Calculations on C on O's site next to interstitial Cu in α-quartz SiO2 (space group P3221) (net spin 1 μB at charge -2 and 0 μB at charge -3, in a metastable form at charge -2) with HISS (remark: one charge is never the lowest (negative U); an unsure charge correction; such values missed their lab check) yield a reorganization energy in charge state -2, from the optimized geometry of charge state -3 of 1.25 eV, a SHR in charge state -2, from the geometry of charge state -3 of 23, an energy of the effective phonon mode at charge -2, 1D configuration coordinate for the -2/-3 transition of 46 meV, a reorganization energy in charge state -3, from the optimized geometry of charge state -2 of 1.27 eV, a SHR in charge state -3, from the geometry of charge state -2 of 22 and an energy of the effective phonon mode at charge -3, 1D configuration coordinate for the -2/-3 transition of 49 meV. With ωB97M-V/C-PCM//B3LYP-D4, we obtain for the wet-etch step in which HCl in water breaks the Al-O bond of the Al2O3 cluster model AlCl2(H2O)-OAl(OH)2(H2O) (3 extra explicit H2O, [preassociated etchant] = 1 M, via initial coordination of the entering group to the metal) (remark: this method missed its lab check; includes the metal's uptake of water; the metal may hold too few waters; forms with a further bridge, which can be much lower, were left out) a Gibbs free energy of the reactant complex relative to the separated reactants at 25 °C of -64.2 kJ/mol, a free energy of TS1 (Al–Cl formation with H transfer) relative to the isolated reactants at 25 °C of -39.7 kJ/mol, a G_rel of the intermediate after coordination of a new non-water ligand to the metal and before bond cleavage (25 °C, reference: separated reactants) of -56.0 kJ/mol, a ΔG‡(TS2) with respect to the separated reactants for Al–O bond scission at 25 °C of -3.6 kJ/mol and a Gibbs free energy of the product complex relative to the separated reactants at 25 °C of -33.5 kJ/mol. With LAK on r²SCAN geometries, we obtain for an O atom (bonded to 2 In and 1 Ga; 3.26 Å from the defect) at an O vacancy holding one H (charge +1; as H on metal; the missing O was bonded to 3 In and 1 Zn; nearest metals In at 1.8 Å, Zn at 2.0 Å, In at 2.2 Å, Ga at 3.5 Å and Zn at 3.7 Å) in amorphous InGaZnO_x (In/Ga/Zn molar ratio 2/1/2) (remark: such values missed their lab check; a learned potential made the glass; includes a lasting rearrangement of the glass) a nuclear quadrupole coupling constant C_Q of ¹⁷O of 5.14 MHz. Calculations on a C atom (bonded to 2 H and 2 C) of intact adsorbed (3-aminopropyl)triethoxysilane on uncovered (111) face of copper (at a coverage of 0.67/nm²) with r²SCAN+rVV10 yield a r(C-H) of 1.10 Å, a minimum bond distance r_min(C–C) of 1.51 Å, a maximum C–C bond length of 1.53 Å and a z coordinate relative to the highest non-hydrogen atom of the slab without adsorbate of 3.2 Å. With optB88-vdW on rev-vdW-DF2 geometries, we obtain for an ordered monolayer of the carboxylic acid C11H5F17O2 (R-COOH → RCOO* + ½ H2, R = 1H,1H,2H,2H-perfluorodecyl) on clean Nb(110) single-crystal surface (grafting density 2.61 molecules/nm², 1 per simulation cell) (remark: not checked against measurements; a carboxylate has bent over, and binds through its carbon too) a grafting energy per molecule from the vapour onto the ungrafted surface (favourable when negative) of -4.27 eV. Calculations on an O atom (bonded to 4 Zn; 3.44 Å from the defect) at an O vacancy (charge 0; the missing O was bonded to 1 In, 2 Ga and 1 Zn; nearest metals In at 1.6 Å, Ga at 2.0 Å, Zn at 2.1 Å, Ga at 2.2 Å and Zn at 3.6 Å) in amorphous InGaZnO_x (In/Ga/Zn molar ratio 1/3/2) with r²SCAN (remark: not checked against measurements; a learned potential made the glass; with the core hole its sign may differ) yield an initial-state contribution to the O 1s binding energy shift from the average over O atoms in the defect-free film of -0.29 eV and an initial-state contribution to the O 1s binding energy shift, referenced to the same atom with no defect present of -0.02 eV. Calculations on Ag on Zn's site next to Li on Zn's site in wurtzite ZnO (space group P63mc) (charge -1, spin 1/2, about Cs symmetry, nucleus: O with 3 Zn at 1.94 to 1.95 Å and 1 Ag at 2.31 Å, 2.31 Å from the atom with the most spin, mean of 2 alike) with DD-PBE0 on HSE06 geometries yield an isotropic hyperfine parameter a for ¹⁷O of -22.3 MHz, a ¹⁷O anisotropic hfi parameter (A∥ − a)/2 of -13.7 MHz and a Voronoi spin population of the atom of 0.077 electrons. With r²SCAN molecular dynamics, we obtain for one impact of a neutral 25 eV Xe atom on Cl-modified Si(100) (10.2 Cl nm⁻² added to the bare p(2×2) buckled-dimer reconstruction) (normal incidence, b = 1.55 Å and 1.81 Å to Cl atoms at 0.7 Å and 1.9 Å below the top respectively, Ts = 0 K, depth counted from the highest atom of the host, positive below) (remark: one trajectory, not a mean) a potential energy gain after 74.1 fs of 6.96 eV, a potential energy gain after 159.6 fs of 15.47 eV, a potential energy gain after 321.6 fs of 12.98 eV, a potential energy gain after 474.6 fs of 9.15 eV, a potential energy gain after 582.6 fs of 8.07 eV and a potential energy gain after 624.6 fs of 7.60 eV. With r²SCAN, we obtain for an extra Mg atom in amorphous Hf41Si11N48 (relaxed from the largest voids, mean over sites) (remark: not checked against measurements; a learned potential made the glass) a solution energy referenced to bulk Mg of 0.47 eV. Calculations on a short-circuited ZrB2(0001)/Al0.75Y0.25N(0001)/ZrB2(0001) capacitor with a wurtzite film and B-terminated electrodes (N = 8 cation planes, zigzag-chain ordering of the minority cation, ZrB2 (AlB2 type) strained to the film, sharp interfaces, monodomain, planes counted along P) with r²SCAN+rVV10 (remark: not checked against measurements; the electrode is strained by up to 5.6%) yield an average atoms-in-molecules (AIM) charge per cation in cation layer 1 of 2.28 e, an average atoms-in-molecules (AIM) charge per cation in cation layer 2 of 2.28 e, an average atoms-in-molecules (AIM) charge per cation in cation layer 3 of 2.28 e, an average atoms-in-molecules (AIM) charge per cation in cation layer 4 of 2.28 e, an average atoms-in-molecules (AIM) charge per cation in cation layer 5 of 2.28 e and an average atoms-in-molecules (AIM) charge per cation in cation layer 6 of 2.28 e. Calculations on a silver dopant on a gallium site (AgGa) in zinc-blende gallium monophosphide (space group F-43m, No. 216) (lowest formation energy configuration for each q) with HSE (remark: the spin is unsure; not checked against measurements) yield a relaxation volume in charge state 0 of 4.7 Å3, a minimum dE_f/dε over defect orientations for biaxial tensile strain in the (001) plane, charge state 0 of -64 meV/%, a (dE_f/dε_∥)_max over orientations, (001) biaxial strain, tension positive, q = 0 of -12 meV/%, a minimum ∂E_form/∂ε over orientations, uniaxial tension along [110] with lateral relaxation, charge state 0 of -69 meV/% and a strain derivative of the defect formation energy for uniaxial stress along [110] (tensile strain positive), charge state 0, maximum over defect orientations of 6 meV/%. Calculations on the calcium-vacancy pair (CaGa–VGa) in hexagonal gallium mononitride (M_tot = 2 μ_B at q = +2, M_tot = 1 μ_B at q = +1) with HISS (remark: the same atoms are lower as another defect; such values missed their lab check) yield a reorganization energy in charge state +2, from the optimized geometry of charge state +1 of 0.79 eV, a SHR in charge state +2, from the geometry of charge state +1 of 21, an energy of the effective phonon mode at charge +2, 1D configuration coordinate for the +2/+1 transition of 34 meV, a reorganization energy in charge state +1, from the optimized geometry of charge state +2 of 0.79 eV, a SHR in charge state +1, from the geometry of charge state +2 of 20 and an energy of the effective phonon mode at charge +1, 1D configuration coordinate for the +2/+1 transition of 34 meV. Calculations on conversion of the ring species cyclo[CH2CH2CH2CH2CH2]* to cyclo[CH2CH2CH2CH2CH]* with release of H* onto Si/Ti-terminated Ti5Si3(0001) with RPBE//rev-vdW-DF2 (remark: the program warned about an electronic state) yield a transition-state level on the energy profile, with the gas-phase reactant as zero of 0.86 eV. Calculations on the band of the bend of OH bonded to two Hf (the 2nd highest in wavenumber of 3 such; one mode per cell) at the reacting site before the step O-H* + SiMe3(NMe2) → O-SiMe3* + HNMe2 on a-HfO2 terminated by OH at an areal density of 6.7 nm⁻² (cell area 1.2 nm²) with rev-vdW-DF2 (remark: not checked against measurements; one small patch, and a learned potential made the glass) yield a per-cell infrared absorption intensity for light polarized normal to the surface of 1.1 km/mol. With HSE, we obtain for a nitrogen interstitial defect (N_{i}) in bixbyite diindium trioxide (q = +3) (remark: rough, as an atom is too loosely held to be harmonic) a minimum principal value of the onsite force-constant tensor Φii of the nitrogen atom of 9.0 eV/Å², an on-site IFC of N (intermediate axis) of 57.7 eV/Å² and an on-site force constant of N along the stiffest direction of 60.7 eV/Å². With r²SCAN, we obtain for the oxygen-vacancy–hydrogen complex near the interface of a-Al2O3-capped β-Ga2O3(-201) (3.1 Å deep in a-Al2O3, measured from interface 1) (remark: one site in one model; the passivant doesn't stay bonded at the defect; its depth differs with its charge; this method missed its lab check) an O-H bond length, charge state +3 of 0.983 Å, a harmonic-approximation O-H stretch wavenumber ν̃ at q = +3 of 3408 cm^-1, an O-H stretch wavenumber with anharmonic correction, charge +3 of 3146 cm^-1, a harmonic O-D stretch wavenumber at charge state +3 of 2481 cm^-1 and an anharmonic O–D stretching-mode wavenumber (q = +3) of 2344 cm^-1. With harmonic transition-state theory on r²SCAN+rVV10//rev-vdW-DF2, we obtain for the loss of one H atom from adsorbed Ru(CH2CHCHCH2)(CO)3 to the Ru(0001) surface, leaving Ru(CH2CHCHCH)(CO)3* and H*, at a NH precoverage of 7.5 per nm² (surface cell area 1.59 nm²) (remark: the same calculation in rev-vdW-DF2 missed its lab check on clean surfaces' barriers; a ligand is bound by another atom than usual; the layer has a lower arrangement that the search missed; may be too fast, as any rise to the separated fragments isn't counted) a log10 of the forward rate constant in s⁻¹ at 200 °C of 10.4, a log10 of the forward rate constant in s⁻¹ at 300 °C of 10.8 and a log10 of the forward rate constant in s⁻¹ at 400 °C of 11.1. Calculations on C on O's site next to Mg on Hf's site in HfZrO4 (space group Pc) (polar orthorhombic phase, Hf and Zr in alternate (001) planes, charge -1, spin 1/2, on the O site with 2 Hf and 1 Zr at a mean 2.11 Å, about C1 symmetry, nucleus: Mg with 6 O at 1.96 to 2.44 Å and 1 C at 2.33 Å, part of the defect, 2.33 Å from the atom with the most spin) with r²SCAN on HSE06 geometries yield an e²qQ/h for ²⁵Mg of -8.89 MHz and a Voronoi spin population of the atom of 0.014 electrons. With DD-PBE0 on HSE06 geometries, we obtain for Mo on Al's site in wurtzite AlN (space group P63mc) (charge 0, spin 1/2, about Cs symmetry, nucleus: Mo with 5 N at 1.98 to 2.63 Å, part of the defect and with the most spin) (remark: not checked against measurements; the ground state is unsure) a CQ(⁹⁵Mo) of -4.42 MHz. Calculations on RhF6* → RhF5* + F* on Rh(111) precovered with 9.9 F/nm² (surface cell area 1.01 nm²) with rev-vdW-DF2 (remark: this method missed its lab check on clean surfaces' barriers; any barrier to entering the layer is left out) yield a transition-state level on the energy profile, with the gas-phase reactant as zero of -1.23 eV. Calculations on a C atom (bonded to 3 H and Si; one of 3 alike) of intact adsorbed SiMe3(OH) on uncovered (111) face of iridium (at a coverage of 0.98/nm²) with r²SCAN ΔSCF on r²SCAN+rVV10 geometries (remark: its lab check passed, but had no case like this) yield a C 1s binding energy (referenced to the Fermi level, calibrated to one measured line) of 283.74 eV. With GGA-PBEsol, we obtain for Li-Ti codoped zincblende AlN with 8.33% and 16.7% of the cations replaced, respectively (zero pressure, one Al36Ti8Li4N48 SQS) (remark: not checked against measurements) an a of 4.425 Å. Calculations on a short-circuited TiN(111)/Al0.67Sc0.33N(0001)/TiN(111) capacitor with a wurtzite film and Ti-terminated electrodes (8 cation planes thick, ordered alloy with zigzag chains of the rarer cation, rock-salt TiN strained to fit the film, abrupt single-domain model, with 1 N removed and 1 O added for each outermost cation at its top interface, polarized away from the top interface) with LDA on r²SCAN+rVV10 geometries (remark: the same calculation in HSE06 missed its lab check; the electrode is strained by up to 5.6%) yield an EC − EF at the interface that the polarisation points away from of 0.80 eV, an electron Schottky barrier height with polarization pointing toward the interface of 1.43 eV, a hole injection barrier at the electrode from which the polarization points away of 2.07 eV and a hole Schottky barrier height with polarization pointing toward the interface of 1.43 eV. With r²SCAN + transition-state theory, we obtain for hydrogen interstitial in melt-quenched amorphous InGaZnO4 (270 K/ps) (sample #1, 168 atoms) (remark: a learned potential made the glass; the activation energy is too high, to judge by measurements) a common logarithm of the defect's diffusion coefficient in cm² s⁻¹, charge state +1, 100 °C of -18.1, a common logarithm of the defect's diffusion coefficient in cm² s⁻¹, charge state +1, 200 °C of -14.5 and a common logarithm of the defect's diffusion coefficient in cm² s⁻¹, charge state +1, 300 °C of -12.1.